1. TaSi2(10-12) slab with one Mo atom substituted at the Ta site 4.2 Å below its Si-terminated surface: RPBE on rescaled rev-vdW-DF2 geometries (remark: the same calculation in rev-vdW-DF2 missed its lab check on pure metals) Mo_Ta defect formation energy with chemical potentials from solid Mo and solid Ta 0.15 eV
2. amorphous SiO2, reaction Si-O + HCl → Si-Cl + H-O of one molecule with one Si-O bond, at one 1.62 Å bond picked as typical, with the attacked Si bonded to 4 O, and the leaving O to 2 Si at an angle of 142° to the bond: r2SCAN+rVV10 (remark: barely checked against measurements; a learned potential made the glass; probably about 0.2 eV too low, to judge by coupled cluster on molecules) E(TS) − E(free molecule) − E(empty glass) 1.65 eV, E_act with respect to the molecule's most favorable state next to the bond 2.01 eV
3. reduced-density amorphous InGaZnO4 (ρ = 4.75 g cm⁻³), O atom (bonded to 2 In and 1 Ga at 1.85 to 2.17 Å), pristine, quenched model 5: LAK on r2SCAN geometries (remark: such values missed their lab check; a learned potential made the glass) ¹⁷O quadrupolar coupling constant C_Q -3.69 MHz
4. adsorbed CH2CHCHNC on the Ni-terminated (100) surface of δ-Ni2Si (axis convention b < a < c): rev-vdW-DF2 (remark: this method missed its lab check) E_form (ref. CH4(g), NH3(g), H2(g)) 4.82 eV
5. gas-phase ion-pair formation e⁻ + TaO(OMe) → Ta(OMe)⁺ + O⁻ + e⁻: B2GP-PLYP-D3(BJ)//ωB97X-D3(BJ) (remark: not checked against measurements; a ground state's spin is unsure) thermodynamic threshold (T = 0 K) 13.38 eV
6. bare Cu(111), reaction Hf(NMe2)4 → Hf(NMe2)3* + NMe2* (Hf(NMe2)4 = tetrakis(dimethylamido)hafnium) at a full inhibitor layer of butylphosphonic acid (bound by BuPO3H2 → PC4H10O3* + ½ H2; 5.4 per nm²), less one molecule per cell,, 1.48 nm² cell, gas at 10 Pa: transition-state theory on r2SCAN+rVV10 (remark: not checked against measurements; a surface atom is drawn up, over an unknown barrier; from a constrained structure, not a true saddle; the inhibitors move aside, over an unknown barrier; the reference layer relaxed to a lower form; with estimated vibrations) log10(A / s⁻¹) for the reaction from the adsorbed state at 250 °C 9.9, log10 of the surface reaction rate constant relative to the adsorbed state, k in s⁻¹, T = 250 °C -27.2
7. amorphous 1:1:2 indium-gallium-zinc oxide, O atom (bonded to 1 In, 1 Ga and 1 Zn; 3.76 Å from the defect) at interstitial H (charge -1; as a hydroxyl; nearest metals Zn at 2.3 Å, Zn at 2.4 Å, In at 2.5 Å, Zn at 2.8 Å and Zn at 3.1 Å): r²SCAN (remark: such values missed their lab check; a learned potential made the glass; metals trap two of the electrons, and in HSE06 such forms are almost never as stable as charge +1) ¹⁷O quadrupolar coupling constant C_Q 3.64 MHz, electric field gradient asymmetry parameter 0.58
8. bare Mo(110) slab, surface Mo atom (bonded to 10 Mo, and to C of the adsorbate; level with the adsorbate-free surface's top heavy atom; one of 2 alike) beside the adsorbed product of the step InMe3 → InMe2* + Me*, at a coverage of 0.89/nm²: RPBE ΔSCF on r2SCAN+rVV10 geometries (remark: its lab check passed, but had no case like this; the product may have lower forms) binding energy of the Mo 3d5/2 photoemission line (zero at the Fermi level, calibrated using one measured line) 227.72 eV, Mo 3d5/2 binding energy shift relative to the substrate peak -0.18 eV
9. Al3 Hf1 in I4/mmm, Strukturbericht D0_22: RPBE + defect scattering theory (remark: not checked against measurements; spin-orbit coupling would change it) dilute-limit defect resistivity per at.% of excess Hf, compensated by Hf antisites on the Al 2b sublattice 7.82 uOhm cm
10. aqueous-phase oxidation of In(OH)2(H2O)-NH2 (a model cluster for InN) with H2O2 at the In-N bond, 3 extra explicit H2O, [etchant] = 1 M, multistep oxidation pathway: PBE0-D3(BJ)/SMD//B3LYP-D4 (remark: this method missed its lab check; the metal has fewer neighbors than in many solids, so may react far more easily than its film; the metal may hold too few waters; ωB97M-V's barriers on metals are below measured ones) activation free energy at 25 °C (largest rise from the reactants or any earlier minimum) 141.2 kJ/mol, log10(k_Eyring/s⁻¹) per bond at 25 °C with 1 mol/L etchant -11.9
11. SiICH2CHCH2 on Si-terminated CoSi2(111): rev-vdW-DF2 intra-adsorbate Si–I bond length 2.51 angstrom
12. Bi substitutional at the S site of freestanding single-layer 1T-HfS2: rev-vdW-DF2 (remark: such values missed their lab check) (1−/0) level relative to the valence band maximum 1.11 eV, (1−/0) level's depth below the conduction band minimum 0.11 eV, (0/-1) charge transition level relative to the vacuum level -5.41 eV
13. Pca2_1 HfO2 (101) slab in vacuum (8 cation layers), polar axis along c, 1 HF adsorbed on each surface per 36 Å² cell: r2SCAN+rVV10 (remark: not checked against measurements) effective coordination number in cation layer 1, counted from the positively polarized surface 5.8, effective coordination number in cation layer 2, counted from the positively polarized surface 6.4, effective coordination number in cation layer 3, counted from the positively polarized surface 6.7, effective coordination number in cation layer 4, counted from the positively polarized surface 6.5, effective coordination number in cation layer 5, counted from the positively polarized surface 6.4, effective coordination number in cation layer 6, counted from the positively polarized surface 6.5
14. reaction of H3PO4 with SiF(OH)2(NHSiH3) in aqueous solution to form SiH3(NH2) and SiF(OH)2(OP(O)(OH)2), 1 M undissociated species in pure water, implicit solvent only: DLPNO-CCSD(T)/CBS//B3LYP-D4 plus ωB97M-V/SMD solvation (remark: checked against only a few measurements) reaction Gibbs energy Δ_rG at 25 °C -23.2 kJ/mol
15. Ru(tmm)(CO) adsorbed on Ru(10-15), tmm: trimethylenemethane: r2SCAN+rVV10//rev-vdW-DF2 (remark: the same calculation in rev-vdW-DF2 missed its lab check) formation energy referenced to solid Ru and gas-phase CH4, H2O and H2 3.26 eV
16. amorphous 3:1:2 indium-gallium-zinc oxide, H atom (neighbours In at 1.86 Å (which has 4 O), In at 2.01 Å (5 O); nearest O at 2.75 and 2.77 Å) at an O vacancy holding two H (charge +1; as two H on metals; the missing O was bonded to 2 In, 1 Ga and 1 Zn; nearest metals In at 2.1 Å, In at 2.1 Å, Ga at 2.3 Å, Zn at 2.8 Å and Ga at 3.3 Å): r²SCAN (remark: a learned potential made the glass; this form is never the stable one in HSE06) integrated s spin density within the atom's PAW sphere 0.001 electrons